We ran r2SCAN on FeNi₂Au (R-3m) and found that its E_f is 0.10 eV/atom.

We ran r2SCAN on Ga7N2P2As3 (Cm) and found that its E_f is -0.34 eV/atom.

When HfV₂SSe₅ (P3m1) is calculated with r2SCAN+D3(BJ), the E_f is -1.07 eV/atom.

When CsAlSe2 (C2/c) is calculated with SevenNet-l3i5+D3(BJ) (machine-learned potential), the E_f is -1.18 eV/atom.